First-principles data

Formula & Case & Method & Remark & Desorption energy of the etch product [eV] \\
\hline
bare MgO(100) surface & reaction MgCl2(DME)* + 2 H* (on O) → Mg vacancy holding 2 H + MgCl2(DME)(g) (DME = 1,2-dimethoxyethane) at a top Mg atom (originally bonded to 5 O), 1.41 nm² supercell & ωB97M-V//r2SCAN+rVV10 & not checked against measurements; a state may be metastable & 2.83 \\